Calculated properties

* cubic Y2O3 (Ia-3), N on O's site next to Si on Y's site, charge +3, spin 1/2, on the Y site with 6 O at a mean 2.28 Å, about C1 symmetry: DD-PBE0 on HSE06 geometries spin population summed over all N atoms 0.74 electrons, spin population summed over all O atoms 0.25 electrons, spin population summed over all Si atoms 0.00 electrons, spin population summed over all Y atoms 0.00 electrons
* m-zirconia, nitrogen atom occupying an oxygen lattice site neighboring an yttrium atom occupying a zirconium lattice site, charge +1, spin 1/2, on the O site with 3 Zr at a mean 2.09 Å, about C1 symmetry: r²SCAN on HSE06 geometries spin population summed over all N atoms 0.76 electrons, spin population summed over all O atoms 0.23 electrons, spin population summed over all Y atoms 0.00 electrons, spin population summed over all Zr atoms 0.01 electrons
* ZnO (zinc oxide), nitrogen atom occupying an oxygen lattice site neighboring a sodium atom occupying a zinc lattice site, charge -1, spin 1/2, about C3v symmetry: DFT-HSE06 spin population summed over all N atoms 0.85 electrons, spin population summed over all Na atoms 0.04 electrons, spin population summed over all O atoms 0.08 electrons, spin population summed over all Zn atoms 0.04 electrons
* anatase titanium dioxide, nitrogen atom occupying an oxygen lattice site neighboring an yttrium atom occupying a titanium lattice site, charge -1, spin 1/2, about C2v symmetry: DD-PBE0 on HSE06 geometries (remark: this charge is never the stable one) spin population summed over all N atoms 0.84 electrons, spin population summed over all O atoms 0.19 electrons, spin population summed over all Ti atoms -0.04 electrons, spin population summed over all Y atoms 0.01 electrons
* sinoite (disilicon dinitride oxide), nitrogen antisite on the oxygen site neighboring an oxygen antisite on the nitrogen site, charge -1, spin 1/2, about C1 symmetry: DD-PBE0 on HSE06 geometries (remark: this charge is never the stable one) spin population summed over all N atoms 0.21 electrons, spin population summed over all O atoms 0.13 electrons, spin population summed over all Si atoms 0.65 electrons
* rutile tin dioxide (#136), nitrogen atom occupying an oxygen lattice site neighboring a nitrogen atom occupying an oxygen lattice site, charge +1, spin 1/2, about C1 symmetry: r²SCAN on HSE06 geometries (remark: this charge is never the stable one) spin population summed over all N atoms 0.83 electrons, spin population summed over all O atoms 0.12 electrons, spin population summed over all Sn atoms 0.04 electrons
* beta-silicon nitride, rhodium atom occupying a silicon lattice site, charge -2, spin 3/2, about Cs symmetry: DFT-HSE06 spin population summed over all N atoms 0.74 electrons, spin population summed over all Rh atoms 2.10 electrons, spin population summed over all Si atoms 0.16 electrons